Simulation summary

HSE03 gives LiBiTi2O6 (R3, rhombohedral) a calculated E_gap of 3.79 eV. r2SCAN meta-GGA gives TiWV2O8 (P2, monoclinic) (1/1 superlattice) a largest on-site spin moment of 1.813 μB.